First-principles data

compound, space group, system, method, result
Be3Mo, R-3m, (10-14) surface, r²SCAN, surface energy per unit area 3.1 J m-2
GaKTe2, I-42d, -, r²SCANh, magnetization M 0.0 Bohr magnetons per atom
Cu2KS4Ta, Ama2, -, r²SCAN, compression modulus 24 GPa
Se4TeZn5, I-4m2, -, r²SCAN, magnetization M 0.0 Bohr magnetons per atom
La3Pd2Rh7, R-3m, -, r²SCAN, D_calc 10.24 g/cm^3; decomposition energy ΔEd (compound minus competing phases) 13 meV atom⁻¹; atomization energy per atom 5.44 eV per atom; total DOS at the Fermi energy 0.78 per eV per atom
Ge4SbTe5, Immm, -, "r²SCAN+rVV10, from the optical spectrum", ħω_p (Drude) 4.37 eV
La2Ni3Si4Zn, P-4m2, -, r²SCAN, a* minus b* in the CIE L*a*b* colour space 1.4
Ir3PY, I4mm, -, "the Boltzmann equation for a metal (r²SCAN, scaled by Ziman's formula, with PBEsol's spin-orbit correction)", "r2SCAN Ziman electron-phonon resistivity at 77 K, SOC-corrected where applicable 7.42 μΩ cm"
Be2MgTe3, Cc, -, HSE06, calculated smallest direct gap 3.10 eV
MgSc2Si2, P4/mbm, (110) surface, r²SCAN, WF 3.5 eV
La3ZnO6, Cmc21, -, r²SCAN, D_calc 6.02 g/cm^3; decomposition energy ΔEd (compound minus competing phases) 89 meV atom⁻¹; atomization energy per atom 6.05 eV per atom; total DOS at the Fermi energy 0.25 per eV per atom
Hf3AlN, Cmcm, -, r²SCAN, ΔHf -1.1 eV per atom
P2SSc3, Immm, -, r²SCAN, phonon-limited resistivity at 300 K along the most conductive direction (r2SCAN) 13.35 μΩ cm
stannite-type Cu2SiTe4Zn, -, -, "an optimally tuned hybrid (PBE-based, with a spin-orbit correction)", calculated energy difference ΔEg between the smallest direct and fundamental band gaps using the optimally tuned (OT) hybrid 0.13 eV
S4Y5Zn, I4/m, -, r²SCAN, cell volume per atom 22 A^3/atom
cubic Ge2Lu2O7, -, -, Boltzmann equation in r²SCAN, "Wigner coherence term as a fraction of the total lattice thermal conductivity at 300 K (r2SCAN, Boltzmann transport) 14.40 %; ratio of maximum to minimum directional lattice thermal conductivity at 300 K from the Boltzmann transport equation with the r2SCAN functional 1.00; lattice thermal conductivity along the least conductive direction at 300 K (BTE, r2SCAN) 4.42 W/(m K); mean relative phonon linewidth at 300 K (BTE, r2SCAN) 2.81 %; lattice thermal conductivity (κxx + κyy + κzz)/3 at 300 K in r2SCAN 4.42 W/(m K)"